First-principles data

- wurtzite GaN (P63mc), Sc on Ga's site next to a vacancy of Ga, charge -1, spin 1, about Cs symmetry: DD-PBE0 on HSE06 geometries spin population summed over all Ga atoms -0.02 electrons, spin population summed over all N atoms 2.02 electrons, spin population summed over all Sc atoms 0.00 electrons
- beta-Ga2O3, point defect Mo(Ga), q = +2, S = 1/2, 6-fold coordinated Ga site with a mean O–Ga distance of 2.00 Å, approximate Cs symmetry: r²SCAN on HSE06 geometries spin population summed over all Ga atoms 0.05 electrons, spin population summed over all Mo atoms 0.81 electrons, spin population summed over all O atoms 0.14 electrons